DFT results

1. MgGa2GeSb4 (I-4): DFT (r2SCAN) mass per unit volume 4.98 g cm⁻³, energy above the convex hull of competing phases 62 meV/atom, crystal binding energy relative to isolated atoms 2.84 eV per atom
2. ScAg3In2 (P6_3/mmc): DFT (r2SCAN) E_form -0.2 eV per atom
3. LiFe2Ru6Al3 (Immm): DFT (r2SCAN) mass per unit volume 8.60 g cm⁻³, energy above the convex hull of competing phases 94 meV/atom, crystal binding energy relative to isolated atoms 5.24 eV per atom, electronic density of states at the Fermi level N(E_F) 0.83 per eV per atom
4. CaBeSiO4 (I-4): a learned potential, Reuss's bound at 300 K, on a structure that the potential relaxed and DFT didn't bulk modulus in the Reuss approximation at 300 K computed with a machine-learned force field 93.7 GPa
5. Ag4Zn (I4/m): DFT (r2SCAN) r2SCAN full-QHA average linear CTE at 300 K 26.2 ppm/°C, absolute ratio of negative- to positive-Grüneisen mode contributions to thermal expansion at 300 K, calculated with r²SCAN 0.00 %, thermal expansion mismatch (r2SCAN mean α_L at 300 K vs. 21 × 10⁻⁶/K) 0.6 ppm/°C
6. HfSnO4 (P2/c): DFT (r2SCAN) largest principal value of the r2SCAN BTE lattice thermal conductivity tensor at 300 K 18.18 W/m·K
7. BiCuTeSe (R3m), temperature: 300: DFT (r2SCAN) r2SCAN BTE lattice thermal conductivity along c at 300 K 1.04 W/m·K
8. CdAlSiAs3 (I-42d): HSEsol E_form -0.3 eV per atom
9. Sc10O6Se9 (C2/m), temperature: 300: hybrid DFT (HSE06) κ_L along the highest-κ_L direction (BTE, HSE06, 300 K) 3.94 W/m·K, Tr(κ_L)/3 of the isotope-pure crystal at 300 K from the phonon Boltzmann equation with HSE06 3.54 W/m·K, 4-phonon scattering normalised by total scattering for heat-transporting modes at 300 K (phonon Boltzmann equation, HSE06 hybrid DFT) 4.7 %, phonon mean free path at 50% cumulative lattice thermal conductivity at 300 K (BTE, HSE06) 39.6 nm, BTE-calculated a-axis lattice thermal conductivity κ_L at T = 300 K at the HSE06 level 3.60 W/m·K, κ_ph,b (300 K, HSE06 BTE) 2.97 W/m·K
10. gamma-GaSe: DFT (r2SCAN) computed Kane energy E_P of the lowest direct interband transition 3.10 eV
11. AgNbO3 (C2/m): an optimally tuned hybrid (PBE-based) tuned short-range Hartree–Fock exchange fraction 39.5 %, Wannier spread Ω of the orbital used for tuning 0.83 Å²
12. CaMnNCl (Pmmn): hybrid DFT (HSE06) computed band gap 1.9 eV
13. Ca2ReAgH6 (Fm-3m), temperature: 600, bands: hse06, doping: 21: Boltzmann transport at a constant relaxation time (r2SCAN's bands fitted to HSE06's, without spin-orbit coupling) thermopower at 600 K for hole doping of 10²¹ cm⁻³ within the constant scattering time approximation 271 μV/K, hole transport effective mass at 600 K and a carrier density of 10²¹ cm⁻³ 3.79 m0, Fermi surface complexity factor at a hole concentration of 10²¹ cm⁻³ and 600 K 3.5, maximum p-type power factor at 600 K (τ = 10 fs) 54.7 μW/(cm K²), doping-optimized p-type power factor along the most favorable axis at 600 K for a 10 fs scattering time 54.7 μW/(cm K²), p-type power factor anisotropy at 600 K (best-axis peak over worst-axis value at the same doping) 1.0
14. GaAlSe3 (Pnma): r2SCAN+rVV10 incompressibility 40 GPa
15. InAl3Sb4 (I-42m): DFT (r2SCAN) magnetization M 0.0 μ_B/atom
16. Ni3In2Ga (P6/mmm): DFT (r2SCAN) phonon contribution to the resistivity at T = 300 K along the best-conducting axis 3.07 μΩ·cm, maximum-to-minimum directional resistivity ratio 8.50, r2SCAN electron-phonon resistivity at 77 K in the Ziman approximation 1.13 μΩ·cm, temperature coefficient of the phonon-limited resistivity at 300 K in r2SCAN 0.363 % per K, Drude relaxation time at 300 K (r2SCAN) 24.3 fs, ħω_p (r²SCAN) 5.19 eV